formula	system	functional	remark	result
wurtzite GaN with Sb on 25% of the cation sites	stress-free, one quasi-random Ga36Sb12N48 cell	PBEsol	the same calculation in r2SCAN+rVV10 missed its lab check; the gap is narrow, which makes responses unsure	in-plane optical dielectric constant (perpendicular to c) 9.32; electronic contribution-only relative permittivity ε∞,33, 3 ∥ c 9.93
HCOOH adsorbate on a bare m-ZrO2(-111) slab	coverage 0.75 per nm², reacted: split into CHO2 (on Zr) and H (on O), 1 O-H bond opened	rev-vdW-DF2//r2SCAN+rVV10	other products may be lower	reaction energy for chemisorption from the gas, with reaction at the surface (negative = exothermic) -2.41 eV
clean (110) surface of tungsten	reaction MoCl5 → MoCl4* + Cl* at a full inhibitor layer of p-toluidine (bound by toluidine → C7H8N* + ½ H2; 2.0 per nm²), less one molecule per cell,, 1.48 nm² cell, gas at 10 Pa	transition-state theory on r2SCAN+rVV10	not checked against measurements; from a constrained structure, not a true saddle; other bonds change too; the product can fall back, so it assumes a further step that takes 1 s; with estimated vibrations	log10(net TOF / s⁻¹) at 250 °C, without competing reactions 0.4; log10(net TOF / s⁻¹) at 400 °C, without competing reactions 0.5; log10(net TOF / s⁻¹) at 550 °C, without competing reactions 0.6
Ru_Ti defect at a depth of 2.8 Å in Si/Ti-terminated C54-TiSi2(131)	axes a < b < c	BEEF-vdW on rescaled rev-vdW-DF2 geometries	the same calculation in rev-vdW-DF2 missed its lab check on pure metals	Ru_Ti defect formation energy with chemical potentials from solid Ru and solid Ti 0.43 eV; energy change on moving the impurity to this site from an equivalent site 4.6 Å below the surface 0.20 eV
a-HfO2 slab with 6.7 surface OH per nm²	reaction HfCl4 → HfCl3* + Cl* at a full inhibitor layer of hexanethiol (bound by HexSH + OH* → C6H13S* + H2O; 4.2 per nm²), less one molecule per cell,, 1.19 nm² cell, gas at 10 Pa	transition-state theory on ωB97M-V//r2SCAN+rVV10	not checked against measurements; an unconfirmed saddle; one patch of a glass that a learned potential made; the product can fall back, so it assumes a further step that takes 1 s; with estimated vibrations	log10(net TOF / s⁻¹) at 150 °C, without competing reactions -9.2; log10(net TOF / s⁻¹) at 250 °C, without competing reactions -7.4; log10(net TOF / s⁻¹) at 350 °C, without competing reactions -6.1
reaction HfHF2(g) + e⁻ → HfF2(g) + H⁻(g)	-	B2GP-PLYP-D3(BJ)//ωB97X-D3(BJ)	not checked against measurements; the spin-orbit correction may lower a closed shell slightly too much	0 K thermochemical threshold energy 2.38 eV
near-interfacial C DB (three back bonds to Si) with added F in a stack of SiO2 on (11-20)-face 4H-SiC	0.9 Å into the 4H-SiC from interface 1	r2SCAN	one site in one model; shallow levels aren't counted; a lower structure may be missing	energetically favored charge state across the whole 4H-SiC bandgap 0.00 e
Cu–N2 bond cleavage in gas-phase Cu(N2)	-	r2SCAN-D4//ωB97X-D3(BJ)	not checked against measurements	bond strength (BDE, 0 K) 0.02 eV
cubic Sc2O3	Cl_O–Va_O center, in the lowest form on its migration path	r2SCAN	a rival form or path lies close; not checked against measurements	algebraically smallest eigenvalue of Pij, the elastic dipole tensor, in the +3 charge state with EF at the valence-band edge (positive if the crystal expands) 7.5 eV; intermediate principal value of the force dipole tensor (elastic dipole, positive for dilation of the crystal) in the +3 charge state, EF at the valence band top 18.1 eV; maximum eigenvalue of the elastic dipole tensor Pij for q = +3 and EF = E_VBM (positive = expansive) 20.4 eV
amorphous In-Ga oxide (In:Ga = 1:1)	O atom (bonded to 3 In; 3.87 Å from the defect) at interstitial H (charge -1; as a hydroxyl; nearest metals Ga at 2.4 Å, In at 2.6 Å, In at 2.7 Å, Ga at 2.8 Å and Ga at 2.9 Å)	HSE06 on r2SCAN geometries	such values missed their lab check; a learned potential made the glass; the structure isn't a minimum in HSE06; metals trap two of the electrons, and in HSE06 such forms are almost never as stable as charge +1; includes a lasting rearrangement of the glass; the sign means little, as η is near 1	¹⁷O NMR quadrupolar coupling parameter C_Q -5.11 MHz
Al(N(CH3)2)2(CH3O) adsorbed on Al-terminated Al3Ta(110)	-	rev-vdW-DF2	-	minimum Al-Al bond length between adsorbate and surface 2.71 Å; shortest adsorbate-to-substrate Al–Ta bond distance 2.72 Å; shortest adsorbate-to-substrate N–Al bond distance 2.12 Å; shortest adsorbate-to-substrate O–Al bond distance 1.90 Å; maximum Al–N bond distance in the adsorbate 1.98 Å; maximum C–N bond distance in the adsorbate 1.48 Å
α-cristobalite SiO2(101) with 4.9 single silanols per nm²	reaction O-SiMe3* + SiCl4 → O-SiCl3* + SiMe3Cl (inhibitor's displacement; following O-H* + SiMe3(NMe2) → O-SiMe3* + HNMe2; the grafted Si is bonded to one O of the surface), 1.63 nm² cell	transition-state theory on ωB97M-V//r2SCAN+rVV10 with a CCSD(T) cluster correction	not checked against measurements	log10[k(300 °C)/s⁻¹], starting from the adsorbed state -15.8; log10[k(400 °C)/s⁻¹], starting from the adsorbed state -12.0
V_O near the m-HfO2(001)/a-SiO2 interface	6.2 Å into the amorphous SiO2 from interface 1, at a site bonded to 2 Si	HSE06	one site in one model; one charge is only metastable; includes a wider rearrangement of the stack; not converged with the cell's size; this method missed its lab check	defect level (+2/+1) measured from the valence band edge of monoclinic HfO2 6.31 eV; (+2/+1) CTL below the CBM of m-HfO2 -0.63 eV; defect level (+2/+1) above EV of a-SiO2 6.86 eV; E_CBM(a-SiO2) − ε(+2/+1) 0.61 eV
2L In2S3 (α-In2Se3 type, fourfold sides inward, AcBbA BcCaB)	sites lettered from the bottom, anions in capitals	optB86b-vdW	not checked against measurements; a layer's own planes slip at some shifts, so it may keep its form only by symmetry	absolute VBM position (referenced to the vacuum above) -7.144 eV; CBM vs. vacuum (top surface) -6.209 eV
antipolar orthorhombic (Pbca) Hf0.5Zr0.5O2 with Si on 6.25% of the cation sites	clamped to the polar phase's (001) plane at +1% biaxial strain, in its own lowest orientation, one quasi-random Hf15Zr15Si2O64 cell	r2SCAN	not checked against measurements	shortest lattice parameter of the pseudocubic cell 4.953 Å; intermediate edge length of the pseudocubic cell 5.085 Å; longest pseudocubic lattice parameter 5.373 Å
aluminum oxide Al2O3	oxygen recoil atom, corundum structure, bonded to 4 Al, 190-atom cell at 0 K, kicked along [-0.23 1 -0.77 0.51], 55° from pointing at a bonded neighbour, on a line that passes 0.7 Å from the O atom 2.6 Å ahead	r2SCAN molecular dynamics	-	max. KE of any other atom (E_PKA = 11.9 eV) 1.8 eV; max. KE of any other atom (E_PKA = 14.3 eV) 2.4 eV; max. KE of any other atom (E_PKA = 17.2 eV) 2.9 eV; max. KE of any other atom (E_PKA = 20.6 eV) 3.1 eV; max. KE of any other atom (E_PKA = 24.8 eV) 6.5 eV; max. KE of any other atom (E_PKA = 29.7 eV) 4.4 eV